[DFT (r2SCAN)] tetragonal Ge3 W5 in I4/mcm: √⟨v_F²⟩ = 3.12 10⁵ m/s, plasma energy along the a direction = 3.57 eV, ωp (E ∥ b) = 3.57 eV, plasma frequency ωp along c = 3.45 eV
[hybrid DFT (HSE06)] TlIn5S8 in Cm: hole Fermi surface complexity factor (HSE06) = 3.5, HSE06 hole effective mass along the lightest direction = 0.76 mₑ, mh* in the heaviest direction (HSE06) = 3.98 mₑ, minimum vertical separation between the two highest valence bands near the VBM (HSE06) = 0.04 eV, assured hole complexity factor calculated with the HSE06 hybrid functional = 3.0, assured hole density-of-states effective mass (HSE06) = 2.53 mₑ
[DFT (r2SCAN)] cubic Ca6 Ir1 Sr2 in Fm-3m: K0 = 17 GPa
[DFT (PBEsol)] BaAg3Al5 in Cmcm, (112) surface: γ_surf = 1.02 J/m^2
[DFT (r2SCAN)] orthorhombic O8 Si3 Sn1 in Immm: crystal density = 5.17 g/cm3, formation energy with respect to competing phases = 239 meV atom⁻¹, cohesive energy per atom = 5.79 eV/atom
[isotropic Eliashberg theory in PBEsol] tetragonal Al5 Cu1 in P4/mmm: isotropic Migdal–Eliashberg critical temperature = 0.5 K
[r2SCAN+U] ZnMnF6 in R-3: Debye velocity vD = 3.01 km s⁻¹, fastest elastic wave speed in any crystal direction = 5.68 km s⁻¹, minimum acoustic velocity v_min over all propagation directions = 2.20 km s⁻¹, polycrystalline acoustic impedance = 18.4 MRayl, Cahill minimum thermal conductivity κ_min at 300 K = 0.99 W/(m·K)
[DFT (PBEsol)] cubic Fe1 V3(211) surface in Pm-3n, non-spin-polarized: γ_surf = 3.35 J/m^2